Computed values

When BaSrSn2Se4 [P2/m] is calculated with GLLB-SC, the calculated VBM–CBM gap is 1.96 eV.
We ran DD-r2SCANH on 2H-ScCuO2 ([1-100], [11-20] shear strain component = +3.6%) and found that its calculated VBM–CBM gap is 3.89 eV. In experiments on unstrained ScCuO2 (phase not stated), the band gap is 3.5 eV.
When Be2ZnCd2SSe4 [Cc] (ordered, space group P1, 58% unlike pairs) is calculated with HSE, the calculated VBM–CBM gap is 2.64 eV.
When RhC6N6H3 [P-31m] is calculated with revTPSS, the calculated VBM–CBM gap is 5.52 eV.
We ran r²SCAN on Ga7AlAs2Sb6 [R3m] (on the lattice of Ga7AlP2Sb6) and found that its calculated VBM–CBM gap is 0.00 eV.
When TlSbSe [Cm] is calculated with SCAN0, the calculated VBM–CBM gap is 0.92 eV.
We ran HSE on ZrNbGaC [P-3m1] (ordered, space group P3m1, 0% unlike pairs) and found that its calculated VBM–CBM gap is 0.00 eV.
We ran BLYP on FeIr2Al4 [P42/mmc] and found that its calculated VBM–CBM gap is 0.00 eV.
When Tl3SeO4F [I4/mcm] is calculated with r²SCAN, the calculated VBM–CBM gap is 3.33 eV.
When Sn3Zr2SSe9 [P3m1] is calculated with LAK, the calculated VBM–CBM gap is 0.83 eV.
We ran DSH on Cs3SF [Pm-3m] (on the lattice of Rb3SF) and found that its calculated VBM–CBM gap is 4.45 eV.
We ran r2SCAN+D3(BJ) on C4H6N2S2Pb [Pmmn] and found that its calculated VBM–CBM gap is 3.15 eV.